[RPBE] a regular Si-O bond near the interface of HfO2/SiO2 on Si0.75Ge0.25(001) strained to Si, 1.7 Å into the amorphous SiO2 from interface 1, the upper (001) face of Si0.75Ge0.25 against SiO2, total charge 0, reaction: among the atoms of Si-O + H2, a step that breaks Hf-H and H-H and forms O-H and Si-H (remark: one path at one site in one model; not checked against measurements): energy of the initial state relative to the neutral site alone and H2 in the gas = 0.00 eV, energy of the final state relative to the neutral site alone and H2 in the gas = 2.01 eV
[hybrid DFT (HSE06)] CuAu-I ordered In₀.₅Ga₀.₅As, Ti_Ga defect, N↑ − N↓ equivalent to 0 μB at q = +1 and 1 μB at q = 0 (remark: such barriers missed their lab check, and real ones can be far lower): classical capture barrier from the configuration-coordinate curves (electron capture at charge +1) = 0.13 eV, Marcus capture barrier (electron capture at charge +1) = 0.13 eV, classical capture barrier from the configuration-coordinate curves (hole capture at charge 0) = 0.00 eV, Marcus capture barrier (hole capture at charge 0) = 0.00 eV
[DFT-PBEsol] wz-Al₀.₆₇Sc₀.₃₃N containing substitutional C and O at anion-site fractions of 4.17% and 4.17%, respectively, zero stress, single Al₃₂Sc₁₆C₂N₄₄O₂ SQS, lowest-energy unconstrained switching path found, 48 f.u. reversed (remark: not checked against measurements): switching barrier = 61.8 meV per formula unit
[r2SCAN+rVV10//rev-vdW-DF2] Al(CH₃)₂Cl(ads) on (Al,Co)-terminated CoAl(110) with CO(ads) already present at 6.6 nm⁻², cell cross-section 0.91 nm^2 (remark: the same calculation in rev-vdW-DF2 missed its lab check on clean surfaces; the slab's lower magnetic state isn't used): adsorption energy (negative if bound) = -1.12 eV